DFT results

amorphous SiO2 with 4.1 OH/nm², HfCl4 adsorbed on a full inhibitor layer of tris(dimethylamino)(methyl)silane (bound by SiMe(NMe2)3 + H* → SiC5H15N2* + C2H7N; 1.4 per nm²), less one molecule per cell,, A = 1.45 nm², P = 10 Pa by transition-state theory on r2SCAN+rVV10 (remark: not checked against measurements; one patch of a glass that a learned potential made; the slab has a lower form; with estimated vibrations) → log10(equilibrium coverage) of the molecularly adsorbed species at 250 °C, as a fraction of sites and with reactions neglected -0.2